{"compound": "rhombohedral COS", "space_group": "R3m", "system": "at a pressure of 1.5 GPa", "method": "r²SCAN+D3(BJ)", "lowest optical phonon at the zone centre (negative if imaginary) [cm⁻¹]": 136.5}
{"compound": "tetragonal MnAu5Sb", "space_group": "P4/mmm", "method": "PBEsol", "lowest optical phonon at the zone centre (negative if imaginary) [cm⁻¹]": 49.27}
{"compound": "La3NdTe4Cl4", "space_group": "Fmm2", "method": "PBEsol", "remark": "doubtful: the gap is so narrow that the bands may be crossed or inverted", "computed band gap [eV]": 0.12}
{"compound": "hexagonal PtCu15", "space_group": "P-6m2", "method": "SevenNet-0 (machine-learned potential)", "elastic constant C44 [GPa]": 38.23, "Poisson's ratio (Hill average)": 0.367, "longitudinal speed of sound in a polycrystal [km/s]": 4.550, "transverse speed of sound in a polycrystal [km/s]": 2.088, "elastic Debye temperature [K]": 305.1}
{"compound": "cubic Cs2NaRhF6", "space_group": "Fm-3m", "method": "HSE06", "computed band gap [eV]": 4.44}
{"compound": "GeSc4Se7", "space_group": "P-3m1", "system": "+2.25% uniaxial strain along [11-20]", "method": "LDA", "energy relative to the unstrained cell [meV/atom]": 2.918, "uniaxial stress, positive in tension [GPa]": 2.009}
{"compound": "monoclinic wolframite ScNbO4", "method": "r2SCAN", "shear modulus (Hill average) [GPa]": 69.20, "Young's modulus (Hill average) [GPa]": 183.9, "Poisson's ratio (Hill average)": 0.329, "longitudinal speed of sound in a polycrystal [km/s]": 7.539, "transverse speed of sound in a polycrystal [km/s]": 3.804}
{"compound": "triclinic LuPd3Au", "space_group": "P-1", "method": "HSE06", "density of states within about 0.4 eV of the Fermi level [states/eV per atom]": 0.380}
{"compound": "rhombohedral In2Ga2NSb3", "space_group": "R-3m", "method": "r2SCAN", "energy of formation [eV/atom]": 0.22}
{"compound": "tetragonal Mg2CdZn2O5", "space_group": "I-4m2", "method": "r2SCAN", "volume [Å³/atom]": 12.6}
{"compound": "NiGeO3", "space_group": "R-3", "system": "on the lattice of NiTiO3", "method": "PBEsol", "net moment [μB/atom]": 0.00}
{"compound": "LaLuCu2O4", "space_group": "P-3m1", "method": "HSE06", "volume [Å³/atom]": 16.5}
{"compound": "tetragonal Ti3PtAu2", "space_group": "P4/mmm", "method": "PBEsol", "volume [Å³/atom]": 16.3}
{"compound": "Ni2AgS4", "space_group": "P2/m", "system": "at 3 GPa", "method": "PBEsol", "volume [Å³/atom]": 16.0}
{"compound": "orthorhombic ZrRhPdPt", "space_group": "Pmmm", "method": "PET-OMat-S (machine-learned potential)", "shear modulus (Hill average) [GPa]": 96.77, "Young's modulus (Hill average) [GPa]": 249.1, "Poisson's ratio (Hill average)": 0.287, "longitudinal speed of sound in a polycrystal [km/s]": 5.034, "transverse speed of sound in a polycrystal [km/s]": 2.750, "elastic Debye temperature [K]": 361.8}
{"compound": "In7Te", "space_group": "Fm-3m", "system": "+0.8% uniaxial strain along [111]", "method": "PET-OMat-S (machine-learned potential)", "volume [Å³/atom]": 29.0}